Relaxed structures from a DFT study of an N vacancy near the interface of Al2SiO5 on GaN(0001)

They can include metastable forms and reference structures, such as a clean host or a free molecule. Learned potentials proposed many of the starting structures, and made any amorphous part.

A periodic cell (Al30Ga75H4N74O76Si15, charge -3), relaxed in r2SCAN:
274
Lattice="11.4785 0 0 -0.4415 11.47 0 0.5053 -0.5656 23.5528" pbc="T T T"
N 0.505 1.667 0.026
N 2.727 3.999 0.034
N 7.26 8.614 0.036
N 1.011 10.147 0.029
N 8.105 5.55 0.07
N 10.301 7.84 0.057
N 9.416 10.875 0.077
Ga 8.482 0.711 0.524
Ga 5.415 1.496 0.478
Ga 2.303 2.201 0.61
Ga 7.6 3.733 0.572
Ga 4.54 4.525 0.561
Ga 1.432 5.299 0.628
Ga 9.905 5.995 0.633
Ga 6.726 6.829 0.63
Ga 3.654 7.535 0.555
Ga 5.867 9.837 0.576
Ga 2.834 10.562 0.597
Ga 10.742 2.988 0.69
Ga 0.598 8.347 0.669
Ga 8.963 9.086 0.733
Ga -0.3 11.407 0.752
N 5.445 1.446 2.446
N 8.493 0.675 2.485
N 2.424 2.228 2.48
N 7.635 3.733 2.519
N 4.563 4.518 2.517
N 3.624 7.56 2.531
N 5.856 9.874 2.531
N 2.763 10.62 2.546
N 10.749 2.948 2.615
N 1.436 5.301 2.568
N 9.859 6.02 2.583
N 6.751 6.81 2.576
N 0.573 8.354 2.599
N 8.97 9.095 2.64
N 0.124 -0.042 2.658
Ga 6.737 0.183 3.176
Ga 3.684 0.935 3.165
Ga 8.959 2.45 3.195
Ga 5.861 3.227 3.161
Ga 2.796 4.015 3.156
Ga 8.07 5.519 3.197
Ga 4.969 6.296 3.178
Ga 1.884 7.066 3.246
Ga 7.174 8.595 3.221
Ga 4.078 9.345 3.19
Ga 9.386 10.902 3.249
Ga 11.167 4.721 3.264
Ga 10.29 7.804 3.252
Ga 0.994 10.156 3.28
Ga 0.721 1.754 3.395
N 6.687 0.168 5.133
N 3.637 0.936 5.12
N 8.889 2.432 5.135
N 5.835 3.23 5.116
N 2.775 4.047 5.108
N 4.948 6.3 5.131
N 4.032 9.354 5.149
N 11.146 4.615 5.206
N 8.053 5.511 5.152
N 1.833 7.081 5.189
N 10.265 7.782 5.196
N 7.135 8.576 5.168
N 0.899 10.228 5.228
N 9.291 10.827 5.175
Ga 2.171 2.215 5.565
Ga 8.449 0.66 5.799
Ga 5.368 1.458 5.773
Ga 7.605 3.719 5.77
Ga 4.513 4.511 5.764
Ga 1.414 5.249 5.788
Ga 9.845 5.959 5.793
Ga 6.707 6.786 5.777
Ga 3.621 7.563 5.796
Ga 0.526 8.397 5.842
Ga 8.911 9.058 5.811
Ga 5.801 9.857 5.79
Ga 2.706 10.651 5.816
Ga 11.403 0.122 5.912
Ga 10.735 2.661 5.873
N 5.356 1.455 7.727
N 2.243 2.183 7.686
N 7.58 3.723 7.733
N 4.482 4.501 7.722
N 1.418 5.268 7.747
N 9.819 6.029 7.743
N 6.688 6.781 7.733
N 3.628 7.556 7.748
N 8.469 0.668 7.766
N 10.658 2.978 7.84
N 0.552 8.346 7.801
N 8.907 9.072 7.774
N 5.803 9.856 7.753
N 2.723 10.608 7.791
N 11.527 -0.141 7.908
Ga 6.685 0.188 8.348
Ga 2.719 3.959 8.343
Ga 8.039 5.52 8.315
Ga 3.587 0.936 8.369
Ga 0.497 1.675 8.408
Ga 8.904 2.456 8.4
Ga 5.798 3.239 8.354
Ga 11.139 4.747 8.37
Ga 4.922 6.268 8.396
Ga 1.874 7.044 8.389
Ga 10.259 7.815 8.379
Ga 7.131 8.566 8.367
Ga 4.043 9.326 8.425
Ga 0.971 10.123 8.497
Ga 9.312 10.842 8.47
N 6.684 0.217 10.284
N 5.796 3.257 10.313
N 2.721 3.985 10.346
N 11.154 4.754 10.341
N 8.058 5.542 10.253
N 1.888 7.045 10.339
N 10.293 7.809 10.334
N 7.124 8.557 10.314
N 3.611 0.906 10.375
N 0.482 1.677 10.403
N 8.916 2.475 10.374
N 4.92 6.249 10.366
N 4.052 9.29 10.392
N 0.968 10.152 10.541
N 9.274 10.836 10.469
Ga 5.369 1.462 10.923
Ga 2.267 2.192 10.886
Ga 7.574 3.788 10.854
Ga 9.816 6.034 10.862
Ga 6.695 6.77 10.891
Ga 5.824 9.874 10.894
Ga 8.408 0.701 10.99
Ga 10.677 2.996 10.976
Ga 4.472 4.493 11.02
Ga 1.428 5.285 10.952
Ga 0.576 8.309 10.962
Ga 8.883 8.997 11.04
Ga 11.466 -0.08 11.073
Ga 3.632 7.516 11.118
Ga 2.802 10.59 11.12
H 8.941 8.589 12.519
O 6.013 10.307 12.617
O 7.542 3.849 12.713
O 9.778 5.689 12.727
O 6.828 6.43 12.694
O 5.424 1.82 12.801
O 2.217 2.108 12.767
O 0.977 8.158 12.796
O 8.31 1.095 12.87
O 11.075 3.166 12.917
O 4.146 4.176 12.92
O 1.193 5.458 12.878
O 3.579 7.098 12.918
O 3.318 10.461 12.902
O 11.057 0.382 12.953
Al 7.073 2.278 13.402
Al 0.596 1.789 13.519
Al 11.142 4.845 13.476
Al 8.17 5.44 13.505
Al 3.846 2.264 13.603
Al 2.136 6.693 13.779
Al 9.483 0.222 13.922
O 8.131 10.121 14.043
Si 6.443 10.09 14.111
Si 0.554 8.835 14.205
Al 6.341 7.064 14.292
Si 4.262 4.79 14.442
O 1.328 10.229 14.443
Si 2.87 10.822 14.385
O 10.494 8.899 14.486
O 8.117 7.058 14.638
O 3.447 0.921 14.669
O 5.944 8.668 14.679
Al 8.83 8.654 14.85
O 8.702 4.505 14.904
O 5.543 5.622 14.861
O 7.058 2.426 15.073
O 4.072 3.279 15.142
O 2.939 5.54 15.107
O 1.156 7.566 15.122
O 6.451 -0.258 15.158
O 0.773 1.727 15.199
O 11.182 5.263 15.26
O 9.699 0.78 15.513
O 3.541 10.293 15.853
Si 9.752 4.772 16.017
Al 0.097 6.756 16.449
O 8.657 9.264 16.429
Al 1.033 0.79 16.56
Si 6.627 2.446 16.567
Al 5.601 -0.349 16.654
Al 3.572 2.417 16.737
O 5.257 1.535 16.835
O 10.117 3.369 16.804
O 1.798 3.516 16.922
O 0.746 10.55 16.871
Al 9.466 1.445 17.047
Al 2.796 5.065 16.957
O 9.701 6.12 16.96
O 6.583 3.899 17.213
O 2.654 0.974 17.308
O 1.467 6.181 17.429
O 11.157 8.132 17.449
Al 2.649 10.645 17.402
O 7.714 1.581 17.494
Al 0.255 3.234 17.642
O 3.892 6.613 17.682
O 6.723 6.779 17.72
O 3.992 3.888 17.768
Si 8.15 9.719 17.837
O 6.533 10.142 17.755
O 11.321 1.393 17.869
Si 0.384 9.42 17.993
Al 8.439 6.732 18.235
O 2.024 9.063 18.21
O 4.206 10.82 18.221
O 9.346 -0.26 18.264
Si 5.33 6.9 18.507
Al 2.417 7.329 18.457
Al 5.553 4.08 18.599
O 8.44 8.447 18.814
O 11.331 4.113 19.081
O 9.202 2.528 19.242
O 4.971 8.312 19.232
Al 5.444 10.067 19.213
O 11.227 10.213 19.209
Al 10.742 0.178 19.252
O 8.84 5.29 19.257
Al 7.572 1.732 19.367
O 5.387 5.592 19.536
O 6.235 2.826 19.622
Si 9.782 4.051 19.596
O 7.08 0.104 19.968
O 2.065 6.971 20.059
O 10.697 0.915 20.901
O 5.366 10.014 21.065
O 10.146 3.747 21.218
O 1.751 -0.385 21.263
O 7.753 2.036 21.282
O 1.448 2.567 21.267
O 2.329 4.741 21.275
O 9.396 7.319 21.282
O 6.371 7.51 21.323
O 2.945 9.049 21.349
O 8.054 9.855 21.301
O 4.644 2.663 21.372
O 0.232 5.993 21.434
O 0.256 8.628 21.441
Si 6.286 2.96 21.495
O 6.738 4.505 21.47
Al 5.697 5.888 21.516
Si 2.453 6.363 21.496
O 4.077 6.687 21.477
Si 6.771 10.801 21.468
Al 9.486 2.117 21.628
Al 0.472 4.225 21.572
Al 4.621 8.446 21.558
Al 0.866 0.992 21.741
Al 7.944 8.149 21.7
Al 3.076 3.23 21.757
Si 1.532 9.588 21.816
Si 10.878 7.303 21.855
H 4.115 0.302 22.491
H 8.572 4.998 22.602
H 9.94 10.238 22.61
N 7.207 -0.335 23.225
N 2.323 6.535 23.346
N 6.352 2.696 23.374
N 4.137 0.345 23.511
N 9.503 1.926 23.475
N 11.71 4.154 23.497
N 5.503 5.733 23.508
N 4.648 8.736 23.492

A periodic cell (Al30Ga75H4N74O76Si15, charge -2, net moment 1 μB), relaxed in r2SCAN:
274
Lattice="11.4785 0 0 -0.4415 11.47 0 0.5053 -0.5656 23.5528" pbc="T T T"
N 0.438 1.695 0.045
N 3.552 0.949 0.054
N 2.665 3.969 0.093
N 8.053 5.575 0.06
N 10.267 7.877 0.054
N 7.229 8.627 0.053
N 0.973 10.173 0.051
N 9.381 10.901 0.09
Ga 8.444 0.744 0.501
Ga 5.358 1.509 0.508
Ga 7.542 3.754 0.54
Ga 10.642 3.05 0.591
Ga 4.475 4.526 0.601
Ga 1.398 5.314 0.638
Ga 9.853 6.036 0.606
Ga 6.677 6.845 0.638
Ga 3.622 7.548 0.561
Ga 5.837 9.853 0.582
Ga 2.801 10.575 0.618
Ga 2.191 2.209 0.744
Ga 0.57 8.359 0.665
Ga 8.93 9.117 0.743
Ga -0.341 11.436 0.774
N 8.462 0.704 2.474
N 5.374 1.453 2.479
N 10.579 3.089 2.475
N 7.544 3.771 2.495
N 3.605 7.567 2.54
N 5.841 9.892 2.536
N 4.466 4.499 2.565
N 1.411 5.306 2.579
N 9.794 6.093 2.552
N 6.702 6.832 2.587
N 0.555 8.356 2.591
N 2.755 10.621 2.564
N 0.108 -0.011 2.689
N 2.216 2.188 2.667
N 8.949 9.145 2.655
Ga 8.866 2.5 3.145
Ga 6.713 0.201 3.18
Ga 3.614 0.934 3.221
Ga 5.802 3.236 3.173
Ga 2.706 3.974 3.248
Ga 11.107 4.811 3.19
Ga 8.028 5.543 3.179
Ga 4.928 6.285 3.191
Ga 1.871 7.068 3.246
Ga 10.267 7.848 3.245
Ga 7.161 8.614 3.224
Ga 4.078 9.344 3.195
Ga 0.996 10.145 3.264
Ga 9.378 10.945 3.276
Ga 0.37 1.863 3.409
N 6.77 0.165 5.139
N 8.883 2.473 5.099
N 5.829 3.219 5.128
N 11.132 4.802 5.133
N 8.046 5.528 5.134
N 4.946 6.247 5.145
N 3.705 0.871 5.16
N 2.692 3.857 5.201
N 1.889 7.014 5.187
N 10.281 7.834 5.188
N 7.202 8.597 5.172
N 4.117 9.309 5.154
N 1.053 10.044 5.192
N 9.499 10.947 5.218
Ga 10.775 2.895 5.521
Ga 8.545 0.69 5.787
Ga 5.428 1.435 5.78
Ga 7.597 3.738 5.76
Ga 4.469 4.449 5.78
Ga 1.433 5.212 5.789
Ga 9.815 6.039 5.776
Ga 6.714 6.796 5.767
Ga 3.656 7.534 5.803
Ga 0.578 8.304 5.836
Ga 8.986 9.145 5.809
Ga 5.865 9.856 5.795
Ga 2.801 10.575 5.827
Ga 0.351 0.023 5.91
Ga 2.203 1.951 5.888
N 10.76 2.915 7.607
N 8.53 0.66 7.747
N 5.414 1.436 7.736
N 7.627 3.715 7.719
N 4.527 4.487 7.736
N 1.461 5.245 7.746
N 9.851 6.013 7.725
N 6.722 6.78 7.724
N 3.665 7.537 7.754
N 0.595 8.322 7.798
N 8.956 9.069 7.767
N 5.853 9.849 7.756
N 2.78 10.582 7.807
N 11.595 -0.155 7.896
N 2.36 2.176 7.882
Ga 6.753 0.179 8.341
Ga 8.998 2.454 8.308
Ga 11.173 4.696 8.296
Ga 8.071 5.514 8.301
Ga 3.682 0.886 8.438
Ga 0.556 1.66 8.393
Ga 5.848 3.222 8.358
Ga 2.78 3.976 8.398
Ga 4.966 6.255 8.396
Ga 1.909 7.022 8.393
Ga 10.3 7.799 8.371
Ga 7.182 8.56 8.361
Ga 4.099 9.299 8.435
Ga 9.377 10.838 8.442
Ga 1.027 10.095 8.506
N 8.093 5.529 10.235
N 6.739 0.207 10.272
N 8.983 2.472 10.301
N 5.839 3.24 10.315
N 11.187 4.719 10.28
N 1.922 7.027 10.338
N 10.334 7.789 10.32
N 7.169 8.545 10.31
N 3.671 0.877 10.42
N 0.521 1.669 10.382
N 2.767 3.985 10.381
N 4.961 6.234 10.364
N 4.1 9.269 10.397
N 9.325 10.825 10.443
N 1.015 10.136 10.537
Ga 7.629 3.766 10.825
Ga 9.858 6.007 10.831
Ga 8.467 0.703 10.949
Ga 5.432 1.442 10.943
Ga 2.312 2.178 10.876
Ga 1.449 5.268 10.946
Ga 6.736 6.756 10.883
Ga 5.875 9.864 10.892
Ga 10.72 2.982 10.969
Ga 4.524 4.483 11.041
Ga 0.61 8.291 10.959
Ga 8.931 8.987 11.024
Ga 11.511 -0.091 11.052
Ga 3.668 7.494 11.119
Ga 2.85 10.558 11.14
H 9.004 8.582 12.502
O 6.013 10.344 12.607
O 7.597 3.823 12.685
O 9.809 5.663 12.695
O 6.842 6.392 12.681
O 8.361 1.094 12.829
O 5.47 1.81 12.81
O 2.248 2.088 12.755
O 0.996 8.147 12.789
O 11.102 0.362 12.923
O 11.105 3.147 12.896
O 4.18 4.154 12.925
O 1.197 5.441 12.862
O 3.593 7.059 12.91
O 3.333 10.393 12.916
Al 7.124 2.265 13.401
Al 0.63 1.772 13.508
Al 11.154 4.823 13.48
Al 8.202 5.424 13.481
Al 3.878 2.241 13.6
Al 2.144 6.672 13.773
Al 9.517 0.194 13.876
O 8.147 10.105 14.002
Si 6.458 10.084 14.092
Si 0.566 8.819 14.2
Al 6.361 7.039 14.281
Si 4.272 4.773 14.447
Si 2.885 10.791 14.39
O 10.506 8.889 14.478
O 1.34 10.209 14.453
O 3.475 0.891 14.649
O 8.14 7.038 14.611
O 5.963 8.651 14.629
Al 8.839 8.64 14.825
O 8.727 4.49 14.883
O 5.55 5.61 14.863
O 7.109 2.409 15.076
O 4.083 3.256 15.14
O 2.938 5.514 15.1
O 1.162 7.543 15.108
O 6.475 -0.279 15.158
O 0.791 1.726 15.187
O 11.185 5.247 15.261
O 9.72 0.757 15.466
O 3.556 10.278 15.86
Si 9.752 4.762 16.019
Al 0.091 6.757 16.439
O 8.625 9.246 16.4
Al 5.613 -0.365 16.648
Al 1.057 0.831 16.574
Si 6.662 2.45 16.568
Al 3.621 2.409 16.742
O 5.297 1.529 16.831
O 10.09 3.368 16.838
O 0.756 10.586 16.88
Al 9.477 1.379 17.007
O 1.758 3.522 16.959
Al 2.769 5.055 16.955
O 9.695 6.118 16.953
O 6.592 3.904 17.212
O 2.682 0.989 17.305
O 1.454 6.185 17.428
O 11.153 8.155 17.408
Al 2.656 10.65 17.402
O 7.758 1.613 17.519
Al 11.699 3.251 17.687
O 3.992 3.896 17.743
O 3.882 6.621 17.672
O 6.706 6.792 17.702
O 6.528 10.146 17.743
Si 8.14 9.714 17.811
O 11.301 1.401 17.878
Si 0.385 9.431 17.976
O 9.36 -0.269 18.219
Al 8.42 6.747 18.214
O 2.021 9.067 18.195
O 4.21 10.828 18.221
Al 2.411 7.333 18.447
Si 5.317 6.913 18.497
Al 5.545 4.097 18.588
O 8.435 8.457 18.801
O 11.289 4.128 19.127
Al 10.737 0.161 19.25
O 4.97 8.322 19.231
Al 5.444 10.073 19.214
O 11.228 10.205 19.206
O 8.8 5.321 19.258
Al 7.51 1.739 19.383
O 9.141 2.556 19.418
O 5.375 5.607 19.53
O 6.162 2.818 19.617
Si 9.739 4.101 19.643
O 7.076 0.082 19.953
O 2.062 6.979 20.049
O 10.664 0.917 20.888
O 5.335 10.026 21.072
O 1.732 -0.349 21.287
O 7.635 1.994 21.315
O 1.39 2.59 21.287
O 10.103 3.825 21.265
O 2.314 4.747 21.306
O 9.373 7.33 21.286
O 6.342 7.512 21.348
O 8.022 9.866 21.332
O 4.575 2.63 21.398
O 0.254 6.053 21.438
O 0.219 8.677 21.448
O 2.909 9.062 21.373
Al 9.408 2.154 21.524
Si 6.206 2.945 21.519
O 6.668 4.487 21.476
Al 5.654 5.892 21.518
Si 2.412 6.376 21.499
O 4.044 6.702 21.49
Si 6.736 10.812 21.48
Al 0.442 4.266 21.566
Al 4.588 8.459 21.57
Al 7.916 8.154 21.715
Al 0.815 1.01 21.755
Al 3.019 3.217 21.805
Si 1.503 9.621 21.833
Si 10.857 7.344 21.855
H 3.99 0.394 22.587
H 8.515 5.028 22.593
H 9.925 10.257 22.625
N 7.155 -0.324 23.243
N 9.425 1.948 23.394
N 6.282 2.706 23.403
N 2.299 6.548 23.362
N 11.676 4.216 23.477
N 5.455 5.727 23.528
N 4.616 8.754 23.506

A periodic cell (Al30Ga75H4N74O76Si15, charge -2, net moment 1 μB), relaxed in r2SCAN:
274
Lattice="11.4785 0 0 -0.4415 11.47 0 0.5053 -0.5656 23.5528" pbc="T T T"
N 0.501 1.673 0.032
N 2.724 4.001 0.043
N 7.258 8.617 0.043
N 1.007 10.153 0.039
N 8.101 5.556 0.076
N 10.3 7.845 0.068
N 9.414 10.879 0.084
Ga 8.482 0.72 0.516
Ga 5.41 1.5 0.483
Ga 2.296 2.205 0.619
Ga 7.598 3.736 0.565
Ga 4.536 4.529 0.568
Ga 1.431 5.303 0.634
Ga 9.902 6 0.636
Ga 6.721 6.832 0.632
Ga 3.652 7.539 0.555
Ga 5.863 9.837 0.577
Ga 2.83 10.566 0.6
Ga 10.732 2.994 0.681
Ga 0.598 8.352 0.675
Ga 8.96 9.09 0.736
Ga -0.303 11.414 0.756
N 8.489 0.678 2.481
N 5.44 1.447 2.453
N 2.414 2.229 2.493
N 7.63 3.736 2.517
N 4.558 4.519 2.525
N 3.623 7.563 2.537
N 5.854 9.877 2.534
N 10.738 2.956 2.607
N 1.435 5.305 2.575
N 9.855 6.025 2.588
N 6.748 6.813 2.581
N 0.571 8.358 2.606
N 8.967 9.098 2.644
N 2.761 10.623 2.551
N 0.121 -0.037 2.663
Ga 6.735 0.186 3.176
Ga 3.678 0.938 3.169
Ga 8.953 2.454 3.189
Ga 5.859 3.23 3.16
Ga 2.792 4.017 3.163
Ga 8.068 5.52 3.195
Ga 4.966 6.298 3.179
Ga 1.882 7.069 3.248
Ga 7.172 8.597 3.22
Ga 4.076 9.348 3.19
Ga 9.382 10.906 3.248
Ga 11.164 4.724 3.261
Ga 10.288 7.808 3.253
Ga 0.991 10.16 3.281
Ga 0.702 1.766 3.395
N 6.686 0.17 5.133
N 3.634 0.939 5.123
N 8.887 2.432 5.13
N 5.834 3.232 5.116
N 2.78 4.053 5.112
N 4.947 6.303 5.133
N 4.03 9.357 5.15
N 11.146 4.616 5.202
N 8.052 5.512 5.151
N 1.832 7.083 5.191
N 10.264 7.782 5.197
N 7.13 8.575 5.167
N 0.898 10.229 5.229
N 9.283 10.821 5.173
Ga 2.173 2.223 5.579
Ga 8.452 0.661 5.795
Ga 5.368 1.46 5.771
Ga 7.606 3.718 5.766
Ga 4.515 4.514 5.765
Ga 1.413 5.25 5.786
Ga 9.845 5.957 5.789
Ga 6.706 6.786 5.774
Ga 3.62 7.565 5.795
Ga 0.526 8.398 5.839
Ga 8.906 9.056 5.808
Ga 5.8 9.858 5.788
Ga 2.704 10.654 5.816
Ga 11.397 0.119 5.909
Ga 10.742 2.651 5.856
N 5.359 1.455 7.725
N 2.253 2.185 7.702
N 7.583 3.72 7.729
N 4.487 4.502 7.722
N 1.421 5.267 7.744
N 9.821 6.026 7.737
N 6.69 6.78 7.729
N 3.63 7.555 7.746
N 5.805 9.855 7.749
N 8.471 0.666 7.762
N 10.666 2.973 7.824
N 0.554 8.345 7.797
N 8.907 9.069 7.769
N 2.725 10.607 7.79
N 11.53 -0.142 7.905
Ga 6.688 0.187 8.344
Ga 2.723 3.963 8.346
Ga 8.041 5.518 8.311
Ga 3.593 0.934 8.371
Ga 0.502 1.674 8.403
Ga 8.911 2.455 8.391
Ga 5.802 3.238 8.353
Ga 11.14 4.743 8.362
Ga 4.925 6.268 8.395
Ga 1.874 7.043 8.385
Ga 10.26 7.812 8.373
Ga 7.132 8.564 8.365
Ga 4.045 9.325 8.422
Ga 0.972 10.122 8.492
Ga 9.314 10.84 8.464
N 8.059 5.54 10.247
N 6.686 0.216 10.277
N 5.798 3.256 10.31
N 2.724 3.987 10.346
N 11.155 4.751 10.332
N 1.887 7.043 10.332
N 10.294 7.807 10.325
N 7.123 8.556 10.31
N 3.615 0.905 10.373
N 0.486 1.677 10.394
N 8.92 2.474 10.364
N 4.922 6.248 10.362
N 4.052 9.29 10.385
N 0.97 10.152 10.532
N 9.275 10.834 10.46
Ga 5.374 1.459 10.924
Ga 2.27 2.193 10.882
Ga 7.578 3.785 10.853
Ga 9.818 6.031 10.859
Ga 6.698 6.767 10.889
Ga 5.824 9.873 10.893
Ga 8.41 0.7 10.983
Ga 10.68 2.995 10.972
Ga 4.476 4.493 11.023
Ga 1.427 5.284 10.95
Ga 0.575 8.307 10.957
Ga 8.884 8.995 11.034
Ga 11.467 -0.08 11.06
Ga 3.63 7.515 11.113
Ga 2.803 10.587 11.118
H 8.956 8.582 12.509
O 6.006 10.317 12.612
O 7.546 3.841 12.709
O 9.779 5.68 12.719
O 6.828 6.42 12.688
O 5.43 1.816 12.797
O 2.221 2.099 12.758
O 0.97 8.156 12.785
O 11.066 0.374 12.934
O 8.317 1.088 12.858
O 11.079 3.159 12.904
O 4.148 4.17 12.915
O 1.189 5.451 12.87
O 3.573 7.088 12.906
O 3.312 10.45 12.894
Al 7.081 2.27 13.405
Al 0.6 1.782 13.513
Al 11.139 4.836 13.477
Al 8.173 5.434 13.505
Al 3.849 2.253 13.601
Al 2.136 6.68 13.779
Al 9.488 0.204 13.904
O 8.131 10.108 14.026
Si 6.444 10.084 14.104
Si 0.551 8.826 14.199
Al 6.342 7.055 14.289
Si 4.264 4.78 14.441
O 1.329 10.217 14.441
Si 2.87 10.81 14.381
O 10.492 8.893 14.481
O 8.117 7.048 14.632
O 3.449 0.908 14.659
O 5.94 8.661 14.661
Al 8.829 8.645 14.847
O 8.714 4.494 14.896
O 5.546 5.612 14.855
O 7.075 2.416 15.075
O 4.075 3.268 15.138
O 2.941 5.531 15.102
O 1.153 7.554 15.11
O 6.459 -0.267 15.157
O 0.776 1.727 15.192
O 11.184 5.252 15.26
O 9.709 0.766 15.492
O 3.545 10.287 15.848
Si 9.753 4.764 16.019
Al 0.096 6.754 16.445
O 8.643 9.257 16.423
Al 1.045 0.803 16.561
Si 6.644 2.447 16.57
Al 5.605 -0.355 16.651
Al 3.59 2.416 16.743
O 5.275 1.533 16.837
O 10.11 3.364 16.819
O 1.792 3.515 16.936
O 0.75 10.562 16.87
Al 9.477 1.418 17.027
Al 2.792 5.062 16.959
O 9.7 6.115 16.958
O 6.593 3.902 17.214
O 2.666 0.977 17.305
O 1.466 6.182 17.427
O 11.156 8.139 17.432
Al 2.652 10.644 17.397
O 7.739 1.596 17.506
Al 0.248 3.239 17.659
O 3.892 6.617 17.684
O 6.719 6.784 17.723
O 4 3.892 17.761
Si 8.149 9.717 17.834
O 6.534 10.145 17.758
O 11.318 1.395 17.871
Si 0.385 9.423 17.984
Al 8.437 6.737 18.232
O 2.024 9.064 18.201
O 4.209 10.818 18.218
O 9.355 -0.263 18.25
Si 5.328 6.904 18.512
Al 2.416 7.331 18.454
Al 5.559 4.086 18.597
O 8.443 8.45 18.816
O 11.326 4.119 19.098
O 4.972 8.314 19.246
Al 5.444 10.069 19.215
O 11.233 10.209 19.208
Al 10.747 0.172 19.251
O 9.193 2.538 19.32
O 8.836 5.303 19.264
Al 7.565 1.736 19.376
O 5.386 5.595 19.541
O 6.227 2.828 19.626
Si 9.778 4.07 19.618
O 7.089 0.1 19.972
O 2.068 6.979 20.058
O 10.697 0.916 20.9
O 5.363 10.02 21.072
O 10.146 3.779 21.242
O 1.753 -0.376 21.273
O 7.726 2.021 21.305
O 1.443 2.574 21.278
O 2.332 4.744 21.281
O 9.399 7.313 21.295
O 6.368 7.511 21.334
O 8.054 9.856 21.315
O 4.637 2.647 21.384
O 2.941 9.053 21.361
Si 6.274 2.956 21.503
O 6.726 4.501 21.48
Al 5.689 5.889 21.516
O 0.262 6.013 21.455
Si 2.439 6.368 21.499
O 4.069 6.69 21.488
O 0.248 8.643 21.452
Si 6.77 10.8 21.474
Al 9.474 2.132 21.595
Al 0.474 4.234 21.58
Al 4.618 8.447 21.555
Al 0.859 0.997 21.745
Al 7.944 8.146 21.703
Al 3.073 3.231 21.764
Si 1.529 9.597 21.823
Si 10.882 7.313 21.866
H 4.108 0.31 22.502
H 8.573 5.006 22.609
H 9.942 10.237 22.618
N 7.204 -0.336 23.236
N 6.346 2.699 23.389
N 2.324 6.539 23.361
N 4.133 0.349 23.523
N 9.498 1.932 23.457
N 11.709 4.164 23.506
N 5.499 5.735 23.516
N 4.645 8.742 23.498
